First-principles data

| crystal | symmetry | system | lab value | theory | remark | result |
|---|---|---|---|---|---|---|
| La$_2$PtPd | Fm$\bar{3}$m, cubic | - | - | PET-OMAD-S (machine-learned potential) | without LO-TO splitting | highest zone-center phonon 93 cm-1 |
| BeZnSn$_2$As$_4$ | I$\bar{4}$2m, tetragonal | - | - | DFT-r2SCAN | without LO-TO splitting | highest zone-center phonon 482 cm-1 |
| HfInSe$_2$ | R$\bar{3}$m, rhombohedral | - | - | DFT-PBEsol | - | density of states within about 0.2 eV of the Fermi level 0.435 states/eV per atom; mean Fermi velocity 5.974 10⁵ m/s; shear modulus (Hill average) 11.48 GPa; Young's modulus (Hill average) 31.24 GPa; elastic constant C11 83.62 GPa; elastic constant C12 22.98 GPa |
| Ta2WGe6 | C222 | - | - | DFT-PBEsol | - | bulk modulus 173 GPa |
| CaSnTe$_2$ | P4/mmm, tetragonal | -4.5% biaxial strain in the (001) plane, other dimensions held | - | DFT-r2SCAN | - | energy relative to the unstrained cell 57.15 meV/atom; mean in-plane stress, positive in tension -7.057 GPa |
| ZnScGaSe$_3$Te | P1, triclinic | - | - | DFT-PBEsol | doubtful | hole mass (harmonic mean over directions) 0.857 m_e |
| CuAl2PS2 | I-4m2 | - | - | WC | - | formation energy -0.8 eV/atom |
| ordered ZnS$_{0.5}$Te$_{0.5}$ | P3m1, trigonal | +3% uniaxial strain along [11-20], other dimensions held | - | LMBJ | - | theoretical smallest direct gap 1.654 eV |
| CaSnF$_6$ | P312, trigonal | - | - | DD-RSH-CAM | - | theoretical smallest direct gap 12.86 eV |
| CsCu$_2$VS$_4$ | Ama2, orthorhombic | - | - | optPBE-vdW | - | formation energy -1.0 eV/atom |
| Pb$_3$ZnSe$_2$Te$_2$ | R$\bar{3}$m, rhombohedral | on the lattice of Pb3CdSe2Te2 | - | DFT-HSE06 | - | mean distance to the nearest neighbour 3.073 Å; mean distance from the Zn site to its 6 nearest neighbours 2.874 Å |
| YZr5Al4 | P4/mmm | - | - | PET-OMat-S (machine-learned potential) | - | volume 21 Å³/atom |
| ZrTaC | R3m, rhombohedral | - | - | SevenNet-l3i5 (machine-learned potential) | - | lowest optical phonon at the zone centre (negative if imaginary) 134.5 cm⁻¹ |
| Ag$_3$TlBi$_2$O$_6$ | C2/m, monoclinic | - | - | DFT-HSE06 | - | formation energy -0.6 eV/atom |
| TiO$_2$(B) | - | +2.25% shear strain between [001] and [010] | unstrained TiO2 (anatase, I41/amd): smallest direct gap 3.5 eV | GFN1-xTB (tight binding) | - | theoretical smallest direct gap 2.120 eV |
| MgRh$_5$ | R32, rhombohedral | +2.4% biaxial strain in the (0001) plane, other dimensions held | - | PET-OMat-S (machine-learned potential) | - | energy relative to the unstrained cell 21.84 meV/atom; mean in-plane stress, positive in tension 9.244 GPa |